DFT results

compound & case & method & remark & result \\
\hline
complexation reaction [LaF(H2O)8]²⁺ + F⁻ → [LaF2(H2O)6]⁺ + 2 H2O in water & - & r²SCAN-D4/SMD//B3LYP-D4 with no outer waters & the same calculation in ωB97M-V/SMD missed its lab check; the method's mean absolute error on like measurements is 8.8 log units & log stability constant (log₁₀ K) at 25 °C 14.4 \\
the aqueous equilibrium [Ga(H2O)6]³⁺ + CH4N2O ⇌ [Ga(CH4N2O)(H2O)5]³⁺ + H2O & ligand, in any protonation state: urea & PBE0-D3(BJ)/SMD//B3LYP-D4 with no outer waters & the same calculation in ωB97M-V/SMD missed its lab check; the method's mean absolute error on like measurements is 8.8 log units & log stability constant (log₁₀ K) at 25 °C 3.0 \\
the aqueous equilibrium [Ga(H2O)6]³⁺ + I⁻ ⇌ [GaI(H2O)5]²⁺ + H2O & - & PBE0-D3(BJ)/SMD//B3LYP-D4 with no outer waters & the same calculation in ωB97M-V/SMD missed its lab check; the method's mean absolute error on like measurements is 8.8 log units & log stability constant (log₁₀ K) at 25 °C 5.8 \\
[Pd(H2O)4]²⁺ + CH2N5⁻ = [Pd(CH3N5)(OH)(H2O)2]⁺ + H2O (aqueous) & ligand, in any protonation state: 5-aminotetrazolate & PBE0-D3(BJ)/SMD//B3LYP-D4 with 12 explicit outer waters & the same calculation in ωB97M-V/SMD missed its lab check; the method's mean absolute error on like measurements is 2.2 log units; a structure keeps a stray imaginary mode & log stability constant (log₁₀ K) at 25 °C 9.7 \\
aqueous-phase ligand exchange equilibrium [In(H2O)6]³⁺ + C6H5N3 ⇄ [In(C6H5N3)(H2O)5]³⁺ + H2O & ligand, in any protonation state: benzotriazole & r²SCAN-D4/SMD//B3LYP-D4 with 12 explicit outer waters & the same calculation in ωB97M-V/SMD missed its lab check; the method's mean absolute error on like measurements is 1.9 log units & log stability constant (log₁₀ K) at 25 °C 0.5 \\
[Zn(H2O)6]²⁺ + H2NSO3⁻ = [Zn(H2NSO3)(H2O)5]⁺ + H2O (aqueous) & ligand, in any protonation state: sulfamate & LC-ωPBE-D3(BJ)/SMD//B3LYP-D4 with no outer waters & the same calculation in ωB97M-V/SMD missed its lab check; the method's mean absolute error on like measurements is 8.8 log units & log stability constant (log₁₀ K) at 25 °C 2.4 \\
complex formation in water (C2O4²⁻ + [Y(H2O)8]³⁺ ⇌ [Y(C2O4)(H2O)7]⁺ + H2O) & ligand, in any protonation state: oxalate & PBE0-D3(BJ)/SMD//B3LYP-D4 with 12 explicit outer waters & the same calculation in ωB97M-V/SMD missed its lab check; the method's mean absolute error on like measurements is 2.2 log units & log stability constant (log₁₀ K) at 25 °C 7.1 \\
the aqueous equilibrium [PdCl3(H2O)]⁻ + Cl⁻ ⇌ [PdCl4]²⁻ + H2O & - & r²SCAN-D4/SMD//B3LYP-D4 with no outer waters & the same calculation in ωB97M-V/SMD missed its lab check; the method's mean absolute error on like measurements is 8.8 log units & log stability constant (log₁₀ K) at 25 °C 5.3 \\
anation of aqueous [NbCl5(H2O)] by Cl⁻ to give [NbCl6]⁻ and H2O & - & ωB97M-V/SMD//B3LYP-D4 with 12 explicit outer waters plus a DLPNO-CCSD(T) correction found without them & the same calculation in ωB97M-V/SMD missed its lab check; the method's mean absolute error on like measurements is 2.3 log units & log stability constant (log₁₀ K) at 25 °C -4.1 \\
[Ni(H2O)6]²⁺ + C6H4N3⁻ = [Ni(C6H4N3)(H2O)5]⁺ + H2O (aqueous) & ligand, in any protonation state: benzotriazole & LC-ωPBE-D3(BJ)/SMD//B3LYP-D4 with no outer waters & the same calculation in ωB97M-V/SMD missed its lab check; the method's mean absolute error on like measurements is 8.8 log units & log stability constant (log₁₀ K) at 25 °C 9.5 \\
anation of aqueous [HfCl4(H2O)2] by Cl⁻ to give [HfCl5(H2O)]⁻ and H2O & - & ωB97M-V/C-PCM//B3LYP-D4 with no outer waters & the same calculation in ωB97M-V/SMD missed its lab check & log stability constant (log₁₀ K) at 25 °C 5.3 \\
[Cu(H2O)6]²⁺ + C7H5O2⁻ = [Cu(C7H5O2)(H2O)5]⁺ + H2O (aqueous) & ligand, in any protonation state: benzoate & ωB97M-V/SMD//B3LYP-D4 with 12 explicit outer waters & this method missed its lab check; the method's mean absolute error on like measurements is 1.8 log units & log stability constant (log₁₀ K) at 25 °C 6.4; standard molar Gibbs energy of reaction at 25 °C -36.7 kJ/mol \\
aqueous-phase ligand exchange equilibrium [Ti(H2O)6]³⁺ + NH3 ⇄ [Ti(NH3)(H2O)5]³⁺ + H2O & - & r²SCAN-D4/SMD//B3LYP-D4 with 12 explicit outer waters & the same calculation in ωB97M-V/SMD missed its lab check; the method's mean absolute error on like measurements is 1.9 log units & log stability constant (log₁₀ K) at 25 °C 2.0 \\
[Ga(H2O)6]³⁺(aq) + C2H4NO2⁻(aq) ⇌ [Ga(C2H4NO2)(H2O)4]²⁺(aq) + 2 H2O & ligand, in any protonation state: acetohydroxamate & ωB97M-V/C-PCM//B3LYP-D4 with no outer waters & the same calculation in ωB97M-V/SMD missed its lab check & log stability constant (log₁₀ K) at 25 °C 37.6 \\
[Al(H2O)6]³⁺(aq) + C6H4NO2⁻(aq) ⇌ [Al(C6H4NO2)(H2O)4]²⁺(aq) + 2 H2O & ligand, in any protonation state: picolinate & ωB97M-V/SMD//B3LYP-D4 with 12 explicit outer waters & this method missed its lab check; the method's mean absolute error on like measurements is 1.8 log units & log stability constant (log₁₀ K) at 25 °C 6.6; standard molar Gibbs energy of reaction at 25 °C -37.8 kJ/mol \\
complex formation in water (C5H7NO4²⁻ + [Al(H2O)6]³⁺ ⇌ [Al(C5H8NO4)(OH)(H2O)4]⁺ + H2O) & ligand, in any protonation state: L-glutamate & ωB97M-V/C-PCM//B3LYP-D4 with no outer waters & the same calculation in ωB97M-V/SMD missed its lab check & log stability constant (log₁₀ K) at 25 °C 42.8 \\
the aqueous equilibrium [Y(H2O)8]³⁺ + C5H7O2⁻ ⇌ [Y(C5H7O2)(H2O)6]²⁺ + 2 H2O & ligand, in any protonation state: acetylacetonate & ωB97M-V/SMD//B3LYP-D4 with no outer waters & this method missed its lab check; the method's mean absolute error on like measurements is 8.1 log units & log stability constant (log₁₀ K) at 25 °C 15.2; standard molar Gibbs energy of reaction at 25 °C -86.6 kJ/mol \\
the aqueous equilibrium [Fe(H2O)6]³⁺ + H3SiO4⁻ ⇌ [Fe(H3SiO4)(H2O)5]²⁺ + H2O & ligand, in any protonation state: silicate & r²SCAN-D4/SMD//B3LYP-D4 with no outer waters & the same calculation in ωB97M-V/SMD missed its lab check; the method's mean absolute error on like measurements is 8.8 log units & log stability constant (log₁₀ K) at 25 °C 24.9 \\
conversion of [Zn(H2O)6]²⁺ to dissolved [Zn(C3H2O4)(H2O)4] in water with uptake of one C3H2O4²⁻ and loss of 2 H2O & ligand, in any protonation state: malonate & r²SCAN-D4/SMD//B3LYP-D4 with 12 explicit outer waters & the same calculation in ωB97M-V/SMD missed its lab check; the method's mean absolute error on like measurements is 1.9 log units & log stability constant (log₁₀ K) at 25 °C 6.0 \\
aqueous-phase ligand exchange equilibrium [Ga(H2O)6]³⁺ + C2H4N4 ⇄ [Ga(C2H4N4)(H2O)5]³⁺ + H2O & ligand, in any protonation state: 3-amino-1,2,4-triazole & ωB97M-V/SMD//B3LYP-D4 with 12 explicit outer waters & this method missed its lab check; the method's mean absolute error on like measurements is 1.8 log units & log stability constant (log₁₀ K) at 25 °C 4.7; standard molar Gibbs energy of reaction at 25 °C -27.0 kJ/mol \\
[Y(HO2)(H2O)6]²⁺ + HO2⁻ = [Y(HO2)2(H2O)5]⁺ + H2O (aqueous) & ligand, in any protonation state: peroxide & ωB97M-V/C-PCM//B3LYP-D4 with no outer waters & the same calculation in ωB97M-V/SMD missed its lab check & log stability constant (log₁₀ K) at 25 °C 17.9 \\
the aqueous equilibrium [Ru(H2O)6]³⁺ + C2H2N3⁻ ⇌ [Ru(C2H3N3)(OH)(H2O)4]²⁺ + H2O & ligand, in any protonation state: 1,2,3-triazole & PBE0-D3(BJ)/SMD//B3LYP-D4 with no outer waters & the same calculation in ωB97M-V/SMD missed its lab check; the method's mean absolute error on like measurements is 8.8 log units & log stability constant (log₁₀ K) at 25 °C 30.6 \\
ligand exchange [Ce(H2O)8]³⁺ + Cl⁻ → [CeCl(H2O)7]²⁺ + H2O in water & - & r²SCAN-D4/SMD//B3LYP-D4 with no outer waters & the same calculation in ωB97M-V/SMD missed its lab check; the method's mean absolute error on like measurements is 8.8 log units; Ce's f orbital was held fixed, which can move it by several kJ/mol & log stability constant (log₁₀ K) at 25 °C 6.7 \\
aqueous complex formation ([Pt(H2O)4]^2+ + C2H8N2 = [Pt(C2H8N2)(H2O)2]^2+ + 2 H2O) & ligand, in any protonation state: ethylenediamine & ωB97M-V/C-PCM//B3LYP-D4 with no outer waters & the same calculation in ωB97M-V/SMD missed its lab check & log stability constant (log₁₀ K) at 25 °C 41.2 \\
the aqueous equilibrium [Pb(H2O)6]²⁺ + C2H3N3 ⇌ [Pb(C2H3N3)(H2O)5]²⁺ + H2O & ligand, in any protonation state: 1,2,4-triazole & ωB97M-V/SMD//B3LYP-D4 with 12 explicit outer waters & this method missed its lab check; the method's mean absolute error on like measurements is 1.8 log units & log stability constant (log₁₀ K) at 25 °C 2.9; standard molar Gibbs energy of reaction at 25 °C -16.7 kJ/mol \\
substitution of H2PO4⁻ for H2O in aqueous [La(H2O)9]³⁺ to form [La(H2PO4)(H2O)8]²⁺ & ligand, in any protonation state: phosphate & r²SCAN-D4/SMD//B3LYP-D4 with 12 explicit outer waters & the same calculation in ωB97M-V/SMD missed its lab check; the method's mean absolute error on like measurements is 1.9 log units & log stability constant (log₁₀ K) at 25 °C 1.2 \\
aqueous-phase ligand exchange equilibrium [In(H2O)6]³⁺ + NH2OH ⇄ [In(NH2OH)(H2O)5]³⁺ + H2O & ligand, in any protonation state: hydroxylamine & ωB97M-V/SMD//B3LYP-D4 with 12 explicit outer waters plus a DLPNO-CCSD(T) correction found without them & the same calculation in ωB97M-V/SMD missed its lab check; the method's mean absolute error on like measurements is 2.3 log units & log stability constant (log₁₀ K) at 25 °C 4.0 \\
reaction [Cu(H2O)4]⁺ + C3H5NO2S²⁻ ⇌ [Cu(C3H5NO2S)(H2O)]⁻ + 3 H2O in aqueous solution & ligand, in any protonation state: L-cysteinate & ωB97M-V/SMD//B3LYP-D4 with no outer waters & this method missed its lab check; the method's mean absolute error on like measurements is 8.1 log units & log stability constant (log₁₀ K) at 25 °C 23.4; standard molar Gibbs energy of reaction at 25 °C -133.4 kJ/mol \\
reaction of [Ni(H2O)6]²⁺ with CH5N in water to give [Ni(CH5N)(H2O)5]²⁺ and H2O & ligand, in any protonation state: methylamine & r²SCAN-D4/SMD//B3LYP-D4 with no outer waters & the same calculation in ωB97M-V/SMD missed its lab check; the method's mean absolute error on like measurements is 8.8 log units & log stability constant (log₁₀ K) at 25 °C 5.3 \\
aqueous complex formation ([Co(C2H7NO)(H2O)4]^2+ + C2H7NO = [Co(C2H7NO)2(H2O)2]^2+ + 2 H2O) & ligand, in any protonation state: ethanolamine & ωB97M-V/SMD//B3LYP-D4 with 12 explicit outer waters & this method missed its lab check; the method's mean absolute error on like measurements is 1.8 log units & log stability constant (log₁₀ K) at 25 °C 5.2; standard molar Gibbs energy of reaction at 25 °C -29.9 kJ/mol \\
the aqueous equilibrium [Sn(H2O)5]²⁺ + C6H5O7³⁻ ⇌ [Sn(C6H5O7)(H2O)]⁻ + 4 H2O & ligand, in any protonation state: citrate & ωB97M-V/C-PCM//B3LYP-D4 with no outer waters & the same calculation in ωB97M-V/SMD missed its lab check & log stability constant (log₁₀ K) at 25 °C 43.9 \\
Cl⁻ coordination to aqueous [TiCl(H2O)5]²⁺ forming [TiCl2(H2O)4]⁺ and releasing H2O & - & ωB97M-V/SMD//B3LYP-D4 with 12 explicit outer waters & this method missed its lab check; the method's mean absolute error on like measurements is 1.8 log units & log stability constant (log₁₀ K) at 25 °C -1.5; standard molar Gibbs energy of reaction at 25 °C 8.8 kJ/mol \\